When an isolated Ir atom on suspended single-layer h-BN containing a hexavacancy (one hexagonal ring removed) is calculated with RPBE on r²SCAN+rVV10 geometries (remark: the same calculation in r2SCAN+rVV10 missed its lab check), the binding energy (at its deepest site, against the free atom, positive if bound) is 6.54 eV and the energy relative to an adatom on the pristine sheet (at its deepest site) is -6.30 eV.

We ran HSE06+rVV10 on r²SCAN+rVV10 geometries on one In atom on free-standing monolayer 1H-MoS2 with Nb in place of one Mo (remark: the same calculation in r2SCAN+rVV10 missed its lab check) and found that its binding energy (at its deepest site, against the free atom, positive if bound) is 3.48 eV, its energy relative to the free atom (at the transition state for passing through) is 4.21 eV, its energy relative to an adatom on the pristine sheet (at its deepest site) is -2.00 eV and its energy relative to an adatom on the pristine sheet (at the transition state for passing through) is 5.70 eV.

When one Fe atom on unsupported monolayer h-BN with a four-atom pore (one N and its three neighbours missing) is calculated with rev-vdW-DF2 on r²SCAN+rVV10 geometries (remark: the same calculation in r2SCAN+rVV10 missed its lab check), the binding energy (at its deepest site, against the free atom, positive if bound) is 6.82 eV, the energy relative to the free atom (at the transition state for passing through) is -6.79 eV, the energy relative to an adatom on the pristine sheet (at its deepest site) is -6.53 eV and the energy relative to an adatom on the pristine sheet (at the transition state for passing through) is -6.50 eV.

When one F atom on free-standing graphene with a six-atom hole (one ring) whose 6 rim atoms each carry one H is calculated with HSE06-D3(BJ) on r²SCAN+rVV10 geometries (remark: barely checked against measurements), the binding energy (at its deepest site, against the free atom, positive if bound) is 2.46 eV and the energy relative to ½ F2 (at its deepest site) is -1.71 eV.

We ran RPBE on r²SCAN+rVV10 geometries on one Cr atom on free-standing monolayer h-BN with a single B vacancy whose 3 rim atoms are replaced by O (remark: the same calculation in r2SCAN+rVV10 missed its lab check) and found that its binding energy (at its deepest site, against the free atom, positive if bound) is -0.22 eV, its energy relative to the free atom (at the transition state for passing through) is 2.54 eV, its energy relative to an adatom on the pristine sheet (at its deepest site) is 0.08 eV and its energy relative to an adatom on the pristine sheet (at the transition state for passing through) is 2.41 eV.

When a pair of substitutional titanium (replacing copper) and interstitial boron atoms in Cu [Fm$\bar{3}$m, cubic] (supercell of 108 sites, pair distance 2.14 Å, 4 shared host neighbours, B with 5 neighbouring Cu) is calculated with PBEsol on rescaled r²SCAN geometries (remark: not checked against measurements; the lone B has another site of nearly the same energy), the binding energy (positive if they attract) is 0.089 eV.

We ran rev-vdW-DF2 on r²SCAN+rVV10 geometries on one Cr atom on free-standing monolayer graphene with a pore from four removed atoms (one C and its three nearest neighbours) edged by 6 atoms each bearing one H (remark: the same calculation in r2SCAN+rVV10 missed its lab check) and found that its binding energy (at its deepest site, against the free atom, positive if bound) is 1.57 eV and its energy relative to an adatom on the pristine sheet (at its deepest site) is -1.16 eV.

We ran r²SCAN+rVV10 on rev-vdW-DF2 geometries on one Al atom on free-standing monolayer 1H-NbS2 with one S vacancy in the upper face (remark: this method missed its lab check; noisy, as this method makes the sheet falsely magnetic) and found that its binding energy (at its deepest site, against the free atom, positive if bound) is 3.88 eV, its energy relative to the free atom (at the transition state for passing through) is -1.51 eV, its energy relative to an adatom on the pristine sheet (at its deepest site) is -0.12 eV and its energy relative to an adatom on the pristine sheet (at the transition state for passing through) is 2.25 eV.

We ran RPBE on r²SCAN+rVV10 geometries on Au adatom on free-standing 1L 1H-WS$_2$ with one V_W point defect (remark: the same calculation in r2SCAN+rVV10 missed its lab check) and found that its binding energy (at its deepest site, against the free atom, positive if bound) is 2.08 eV and its energy relative to an adatom on the pristine sheet (at its deepest site) is -1.83 eV.

When one Ga atom on a freestanding ML h-BN membrane with a double-vacancy (DV) defect is calculated with r²SCAN+rVV10 (remark: this method missed its lab check), the binding energy (at its deepest site, against the free atom, positive if bound) is 6.72 eV, the energy relative to bulk Ga (at its deepest site) is -3.69 eV and the energy relative to an adatom on the pristine sheet (at its deepest site) is -6.39 eV.

When W adatom on free-standing single-layer hexagonal BN with a four-atom vacancy (one N plus its three nearest neighbours) whose 6 rim atoms are singly H-terminated is calculated with rev-vdW-DF2 on r²SCAN+rVV10 geometries (remark: the same calculation in r2SCAN+rVV10 missed its lab check), the binding energy (at its deepest site, against the free atom, positive if bound) is 0.41 eV, the energy relative to the free atom (at the transition state for passing through) is 0.27 eV, the energy relative to an adatom on the pristine sheet (at its deepest site) is -0.07 eV and the energy relative to an adatom on the pristine sheet (at the transition state for passing through) is 0.62 eV.

When an isolated Sb atom on suspended single-layer h-BN containing a hexavacancy (one hexagonal ring removed) is calculated with r²SCAN+rVV10 (remark: this method missed its lab check), the binding energy (at its deepest site, against the free atom, positive if bound) is 4.92 eV, the energy relative to bulk Sb (at its deepest site) is -2.13 eV and the energy relative to an adatom on the pristine sheet (at its deepest site) is -4.76 eV.